Calculated properties

Sb7AlN4P4 (space group P3m1) | HSE06 (remark: doubtful: the smearing may have much effect on the result) | calculated smallest direct gap 0.465 eV
PbBF5 (space group Pmn2_1), at the lattice parameters of BaBF5 | HSE06 | calculated smallest direct gap 7.106 eV | median energy of the optical transitions 11.20 eV
indium gallium arsenide In6GaAs7 (space group R3), at the lattice parameters of In6GaP7 | evGW0@r2SCAN | calculated smallest direct gap 1.131 eV
radium oxide RaO (space group F-43m) | r2SCAN | calculated smallest direct gap 2.979 eV